{"formula": "TaSe2", "sg": "Fmm2", "xc": "HSE06+D3(BJ)", "electronic DOS in a window of about ±0.2 eV centered on the Fermi energy [states/eV per atom]": 0.620, "Fermi-surface average of vF [10⁵ m/s]": 3.488}
{"formula": "TaAg5", "sg": "C2/m", "xc": "SOGGA", "electronic DOS in a window of about ±0.2 eV centered on the Fermi energy [states/eV per atom]": 0.392}
{"formula": "NiRh3Co4", "sg": "P4mm, no. 99", "xc": "r2SCAN", "electronic DOS in a window of about ±0.2 eV centered on the Fermi energy [states/eV per atom]": 1.083, "spin polarisation of the electronic states near the Fermi level [%]": -33.94, "largest atomic spin magnetic moment [Bohr magnetons]": 2.001}
{"formula": "TiV2Ta3Ge3", "sg": "Amm2, no. 38", "case": "sheared by +4.5% between the [001] and [100] axes", "xc": "PBEsol", "electronic DOS in a window of about ±0.2 eV centered on the Fermi energy [states/eV per atom]": 0.893, "spin polarisation of the electronic states near the Fermi level [%]": 17.19, "largest atomic spin magnetic moment [Bohr magnetons]": 0.767, "strain energy [meV per atom]": 12.11, "shear stress σs [GPa]": 5.540}